First-principles data

crystal & symmetry & case & theory & remark & energy of substitution [eV] \\
\hline
orthorhombic SnMgO₂ & Pmm2 & substitutional Sb on the Sn site (site 1 of 2), 1 in every 6 substituted & vdW-DF3-opt1 & doubtful: it includes the strain energy of another functional's geometry & 1.44 \\
hexagonal Ti₅Ge₃ & P6₃/mcm & substitutional Ni on the Ge site, 1 in every 12 substituted & GGA-PBEsol & - & 1.61 \\
GaPO2S2 & P1 & As substituting for P, 1 in 6 & r²SCAN & - & 2.42 \\
orthorhombic Ga₄CuPt₃Y₂ & C222 & substitutional Lu on the Y site, 1 in every 6 substituted & GGA-PBEsol & - & 0.34 \\
tetragonal MgBaAsF & P4/nmm & substitutional Si on the As site, 1 in every 8 substituted & GGA-PBEsol & - & 2.49 \\
cubic IrFeV₆ & Pm3̄ & substitutional Mn on the Fe site, 1 in every 4 substituted & LDA & doubtful: it includes the strain energy of another functional's geometry & 0.28 \\
orthorhombic In₃Ir & Cmcm & substitutional Hg on the In site (3-fold site), 1 in every 18 substituted & LDA & doubtful: it includes the strain energy of another functional's geometry & 0.26 \\
tetragonal GaAu₃Mg₄ & P4/mmm & substitutional Sn on the Ga site, 1 in every 4 substituted & r²SCAN & doubtful & 0.26 \\
tetragonal NiRhSi₂ & P4mm & substitutional Co on the Ni site, 1 in every 8 substituted & HSE & - & 1.02 \\
Ba3Pt4Sn4 & I-42m & La substituting for Ba, 1 in 9 & GGA-PBEsol & - & -0.24 \\
orthorhombic BaNb₂O₆ (barium metaniobate) & Pbam & substitutional Ir on the Nb site, 1 in every 8 substituted & PET-OMat-S (machine-learned potential) & - & 7.69 \\
rhombohedral Zn₇Nb₆ & R3̄m & substitutional Zr on the Nb site (15-fold site), 1 in every 24 substituted & r²SCAN & - & -0.20 \\
monoclinic In₂BaO₄ & P2₁/m & substitutional Ga on the In site (site 1 of 2), 1 in every 8 substituted & HSE & doubtful: it includes the strain energy of another functional's geometry & -0.26 \\
Li2NiO6I & R3 & Pt substituting for Ni, 1 in 4 & vdW-DF2 & doubtful: it includes the strain energy of another functional's geometry & 0.16 \\
BiIn3Se6 & P21/m & Pb substituting for In (site 2 of 3), 1 in 12 & LDA & doubtful: it includes the strain energy of another functional's geometry & 0.91 \\
tetragonal Co₄ScMgB₄ & P4/mmm & substitutional Ag on the Mg site, 1 in every 4 substituted & PET-MAD-S 1.6 (machine-learned potential) & - & 1.85 \\